First-principles data

Task: estimate the HSE06@PBE result for MgZn2Te3 (Pmm2).
Answer: calculated widest gap near the Fermi level 2.138 eV and calculated gap between filled and empty levels 2.138 eV

Q: What does GFN1-xTB (tight binding) give for Ga4NAs3 (I-42m, #121)?
A: The volume is 21 Å³/atom.